Simulation summary

| Compound | Space group | System | Theory | Result |
|---|---|---|---|---|
| Zr<sub>8</sub>O<sub>3</sub>N (11-1) | C2/m, No. 12 | - | r2SCAN meta-GGA | γ<sub>surf</sub> 1.63 J/m2 |
| orthorhombic MnCoGe | - | - | r2SCAN meta-GGA | average volume per atom 13.0 Å³/atom |
| forsterite (dimagnesium silicate) | - | - | HSEsol | net magnetization 0.00 Bohr magnetons per atom |
| Hf<sub>15</sub>MoO<sub>32</sub> | P1, No. 1 | - | r2SCAN meta-GGA | G-modulus 104 GPa; E 267 GPa |
| Hf2ZrC3 | P-3m1 | (10-12) surface | r2SCAN meta-GGA | r²SCAN adsorption energy of O -0.246 eV |
| PbSnTe<sub>2</sub> | R-3m, No. 166 | F interstitial | the study of a defect (r2SCAN+rVV10, against HSE06's band edges) | defect formation energy at mid-gap under the most favorable growth conditions 0.43 eV; energy to form the interstitial from its elemental reservoir at a mid-gap Fermi level -3.01 eV |
| BaGe<sub>6</sub> | Cmcm, No. 63 | - | r2SCAN meta-GGA | G-modulus 39 GPa; E 95 GPa |
| Li2TlBr5 | Cm | - | r2SCAN+rVV10 | net magnetization 0.00 Bohr magnetons per atom |